Calculated properties

formula; symmetry; method; result
Fe6GaSi; P4/mmm; r2SCAN; "Fermi-level DOS projected onto Fe 3d orbitals (per eV per Fe atom) 0.62; Fermi-level DOS projected onto Ga 4s orbitals (per eV per Ga atom) 0.037; Fermi-level DOS projected onto Ga 4p orbitals (per eV per Ga atom) 0.22; Fermi-level DOS projected onto Si 3p orbitals (per eV per Si atom) 0.27"
Ta₄Ni₉Cu₃; Pmm2, #25; r2SCAN; "Fermi-level DOS projected onto Ta 5d orbitals (per eV per Ta atom) 0.61; Fermi-level DOS projected onto Ni 3d orbitals (per eV per Ni atom) 0.34; Fermi-level DOS projected onto Cu 3d orbitals (per eV per Cu atom) 0.099"
Ba3Pt3Zn8; Immm; r2SCAN; "Fermi-level DOS projected onto Ba 5d orbitals (per eV per Ba atom) 0.72; Fermi-level DOS projected onto Pt 5d orbitals (per eV per Pt atom) 0.19; Fermi-level DOS projected onto Zn 3d orbitals (per eV per Zn atom) 0.010"
AuZn₄; I4/m, #87; r2SCAN; "Fermi-level DOS projected onto Au 5d orbitals (per eV per Au atom) 0.050; Fermi-level DOS projected onto Zn 3d orbitals (per eV per Zn atom) 0.006"
ZrCo₅Ga₇; Imm2, #44; r2SCAN; "Fermi-level DOS projected onto Zr 4d orbitals (per eV per Zr atom) 0.78; Fermi-level DOS projected onto Co 3d orbitals (per eV per Co atom) 0.78; Fermi-level DOS projected onto Ga 4s orbitals (per eV per Ga atom) 0.033; Fermi-level DOS projected onto Ga 4p orbitals (per eV per Ga atom) 0.16"
Ba₂CuAu₆Bi; C2/m, #12; r2SCAN; "Fermi-level DOS projected onto Ba 5d orbitals (per eV per Ba atom) 0.40; Fermi-level DOS projected onto Cu 3d orbitals (per eV per Cu atom) 0.11; Fermi-level DOS projected onto Au 5d orbitals (per eV per Au atom) 0.059; Fermi-level DOS projected onto Bi 6s orbitals (per eV per Bi atom) 0.035; Fermi-level DOS projected onto Bi 6p orbitals (per eV per Bi atom) 0.59"
BiSn2Te4; Fdd2; r²SCAN+rVV10; "Fermi-level DOS projected onto Bi 6s orbitals (per eV per Bi atom) 0.036; Fermi-level DOS projected onto Bi 6p orbitals (per eV per Bi atom) 0.068; Fermi-level DOS projected onto Sn 5s orbitals (per eV per Sn atom) 0.22; Fermi-level DOS projected onto Sn 5p orbitals (per eV per Sn atom) 0.075; Fermi-level DOS projected onto Te 5s orbitals (per eV per Te atom) 0.008; Fermi-level DOS projected onto Te 5p orbitals (per eV per Te atom) 0.36"
CaZn11Ge; C2/m; r2SCAN; "Fermi-level DOS projected onto Ca 3d orbitals (per eV per Ca atom) 0.40; Fermi-level DOS projected onto Zn 3d orbitals (per eV per Zn atom) 0.007; Fermi-level DOS projected onto Ge 4s orbitals (per eV per Ge atom) 0.056; Fermi-level DOS projected onto Ge 4p orbitals (per eV per Ge atom) 0.29"